First-principles data

We ran HSE06 hybrid DFT on hexagonal ScGaO3 (scandium gallium oxide) [P63cm, hexagonal] and found that its magnetic moment is 0.00 μB per atom.

We ran r2SCAN meta-GGA on monoclinic Sr4V4O11 (strontium vanadium oxide) [Pm, monoclinic] and found that its magnetic moment is 0.00 μB per atom.

We ran r2SCAN+U on LiNiBO3 [P-6] (remark: the magnetic order is undecided) and found that its magnetic moment is 0.11 μB per atom.

We ran HSE06+D3 on MoSeS [P-3m1] and found that its magnetic moment is 0.00 μB per atom.

When tetragonal LiSn3Se4 (lithium tin selenide) [I4/mmm, tetragonal] is calculated with r2SCAN+rVV10, the magnetic moment is 0.00 μB per atom.

When tetragonal ordered Pd3Ga0.5Al0.5 [P4/mmm, tetragonal] is calculated with r2SCAN meta-GGA, the magnetic moment is 0.00 μB per atom.

We ran HSE06 hybrid DFT on tetragonal Gd2Ti2O5Te2 [I4/mmm, tetragonal] and found that its magnetic moment is 0.00 μB per atom.

We ran r2SCAN+rVV10 on SrCu2Sn2 [C2/m] and found that its magnetic moment is 0.00 μB per atom.

We ran GGA-PBEsol on orthorhombic Sc7Ga2Te2 (scandium gallium telluride) [Imm2, orthorhombic] and found that its magnetic moment is 0.00 μB per atom.

When monoclinic BiCdO2Cl [P21/m, monoclinic] is calculated with r2SCAN+D4, the magnetic moment is 0.00 μB per atom.

We ran r2SCAN meta-GGA on orthorhombic intermetallic Ti5Nb3 [Pmm2, orthorhombic] and found that its magnetic moment is 0.00 μB per atom.

When orthorhombic Li3BS3 [Pnma, orthorhombic] is calculated with r2SCAN meta-GGA, the magnetic moment is 0.00 μB per atom.